Computed values

1. NbSi2 (space group P6222), C40 structure, in shear on (0001) along [-12-10], other stresses relaxed: RPBE Cauchy shear stress τ under 20.3% shear deformation 20.6 GPa, Cauchy shear stress τ under 21% shear deformation 20.6 GPa, Cauchy shear stress τ under 21.9% shear deformation 20.3 GPa, Cauchy shear stress τ under 22.8% shear deformation 7.54 GPa, Cauchy shear stress τ under 24.5% shear deformation 6.18 GPa
2. GaAs, complex formed by O incorporated on the As sublattice and Be incorporated on the Ga sublattice, charge -1, spin 1/2, about Cs symmetry, nucleus: As with 4 Ga at 2.44 to 2.46 Å, 2.46 Å from the atom with the most spin: HSE06 (remark: this charge is never the stable one) quadrupole coupling constant e²qQ/h of ⁷⁵As 16.1 MHz, electric field gradient asymmetry parameter 0.44, atomic spin population (Voronoi partitioning) 0.064 electrons, atomic s spin population ρs (PAW sphere) 0.005 electrons, p-orbital spin population in the atom's PAW sphere 0.024 electrons, d contribution to the site's PAW-sphere spin magnetisation 0.002 electrons
3. cleavage of the Sn–O bond by HF in water for the Sn(OH)-OSnOH cluster model of SnO, pathway with the entering group first bound to the metal, at 1 M etchant with 3 more explicit waters: ωB97M-V/C-PCM//B3LYP-D4 (remark: this method missed its lab check; includes the metal's uptake of water; the metal may hold too few waters; forms with a further bridge, which can be much lower, were left out) Gibbs free energy of association of the separated reactants into the reactant complex at 25 °C -98.3 kJ mol⁻¹, Gibbs free energy of the first transition state (Sn-F bond formation) relative to the separated reactants at 25 °C -91.9 kJ mol⁻¹, relative free energy of the pre-cleavage intermediate carrying a new non-aqua ligand on the metal (25 °C, sum of isolated reactants set to zero) -129.6 kJ mol⁻¹, ΔG of the product complex vs. separated reactants (25 °C) -102.2 kJ mol⁻¹
4. trigonal V2N (space group P-31m), interstitial Ti (Ti_i) diffusion: r²SCAN net Bader charge of the Ti atom in the transition state 0.62 e, magnetic moment of Ti at the transition state 0 μB, defect relaxation volume in the saddle-point configuration 16.5 Å3, shortest Ti–N separation in the transition-state geometry 2.02 angstrom, shortest Ti–V separation in the transition-state geometry 2.05 angstrom
5. vitreous GeSe, reaction Ge-Ge + CH3OH → Ge-OCH3 + H-Ge of one molecule with one Ge-Ge bond, at one 2.52 Å bond picked for a low transition state and for a low product, with the attacked Ge bonded to 3 Se and 1 Ge, and the leaving Ge to 2 Se and 2 Ge at angles of 96°, 102° and 140° to the bond, in the product: r2SCAN+rVV10 (remark: a learned potential made the glass) partial charge of the attacked germanium from Bader analysis 1.32 e, partial charge (Bader) on the leaving Ge 0.86 e, net Bader charge on the reacting molecule's O -1.19 e, Bader charge on the transferred H atom -0.27 e
6. otherwise pristine GaP(110) surface, reaction SiH3* → SiH2* + H* (decomposition of an adsorbed fragment; the group's H moves to a surface Ga atom that is two bonds from its site, and its Si atom bonds to a surface P atom that is three or more bonds from its site) at two bonded surface atoms (Ga-SiH3 and P-H), 1.25 nm² surface cell: RPBE//r2SCAN+rVV10 (remark: not checked against measurements) reaction energy (E_products − E_reactants) 0.12 eV, reaction energy (to the product, at the best site found) -0.03 eV
7. amorphous 5:1:6 indium-gallium-zinc oxide, O atom (bonded to 2 In and 2 Zn; 2.84 Å from the defect) at an O vacancy holding one H (charge -1; as H on metal; the missing O was bonded to 2 In and 2 Zn; nearest metals Zn at 2.0 Å, In at 2.0 Å, Zn at 2.2 Å, In at 2.4 Å and Zn at 3.1 Å): r²SCAN (remark: such values missed their lab check; a learned potential made the glass; it may ionize in a larger cell; metals trap two of the electrons, and in HSE06 such forms are almost never as stable as charge +1) ¹⁷O quadrupole coupling constant (C_Q) -1.51 MHz, quadrupolar asymmetry parameter ηQ 0.82
8. SiHI2 on the Si-terminated (111) facet of TiSi2 (C54 structure) after preadsorption of 10.3 CH3 per nm², 1.36 nm² surface supercell: RPBE//rev-vdW-DF2 (remark: the same calculation in rev-vdW-DF2 missed its lab check on clean surfaces; the surface itself rearranges; includes a transfer of charge that depends on the cell, and is probably overstated; the layer has a lower arrangement that the search missed; may include a further rebuilding of the surface) formation energy E_f with respect to gaseous HI, SiH4 and H2 0.09 eV
9. h-BN (space group P6_3/mmc), B-on-N antisite defect, at the measured lattice, charge -1, spin 1/2, about C3v symmetry, nucleus: B with 3 N at 1.46 Å, 2.93 Å from the atom with the most spin, mean of 3 alike: r2SCAN on HSE06 geometries ¹¹B quadrupolar coupling constant CQ 3.74 MHz, atomic spin population (Voronoi partitioning) 0.014 electrons
10. β-Ga2O3 (space group C2/m), Be on Ga's site next to In on Ga's site, charge +1, spin 1, on the Ga site with 4 O at a mean 1.84 Å and the Ga site with 6 O at a mean 2.00 Å, about C1 symmetry, nucleus: In with 6 O at 2.06 to 2.26 Å, part of the defect, 2.26 Å from the atom with the most spin: PBEsol on HSE06 geometries ¹¹⁵In nuclear quadrupole coupling constant 192 MHz, atomic spin population (Voronoi partitioning) -0.001 electrons
11. HfO2(-111) (monoclinic, clean surface), surface Hf atom (bonded to 6 O, and to C of the adsorbate; 1.4 Å below the adsorbate-free surface's top heavy atom) beside intact adsorbed Pt(MeCp)Me3, adsorbate coverage of 0.76 per nm²: r2SCAN on r2SCAN+rVV10 geometries net Bader charge of the hafnium atom in the ground state 2.62 e, final-state Bader charge of Hf, including the core-hole charge 2.73 e
12. OH-terminated α-Al2O3(0001) with 15.3 bridging OH nm⁻², band of the O-H stretch of OH bonded to two Al (the higher in wavenumber of 2 such; 2 modes per cell) at the reacting site before the step O-H* + HfBr4 → O-HfBr3* + HBr, 1.4 nm² supercell: r2SCAN+rVV10 (remark: such values missed their lab check in r2SCAN+rVV10) harmonic vibrational frequency (intensity-weighted average) 3865 cm^-1, ν_anh (Morse estimate) 3678 cm^-1, harmonic wavenumber ν̃ of the deuterated analogue (D instead of H) 2813 cm^-1